- CoMnO6Y2 (space group P-6m2, no. 187), ε_biax = -2% in the (11-20) plane: DFT-r2SCAN (remark: not the ground state; doubtful: the cells may differ in a second way, such as a distortion that only some of them made, so their differences needn't come from the stated change) D(E) averaged from about 0.2 eV below to about 0.2 eV above EF 0.108 states/eV per atom, spin polarisation of the electronic states near the Fermi level 35.45 %, largest on-site spin moment 3.165 μB
- CsIn4Se3 (space group P4/mmm, no. 123): DFT-r2SCAN total DOS at the Fermi energy 0.354 states/eV per atom
- PbSiSn2 (space group R3m, no. 160): MACE-MPA-0 (machine-learned potential) atomic volume 32.7 A^3/atom
- CdHgSeTe (space group P3m1, no. 156), ε_biax = -2% in the (0001) plane: PBE+D3(BJ) atomic volume 31.7 A^3/atom